DFT results

With r²SCAN, we obtain for diffusion of the Cu vacancy along the metastable form of the Σ5 (310)[001] symmetric tilt grain boundary in θ-CuAl2 (remark: not checked against measurements; metastable, as the host can rebuild around the defect) a ΔE<sub>seg</sub> (reference: same defect in bulk CuAl<sub>2</sub>, negative = segregation favored) of -0.38 eV.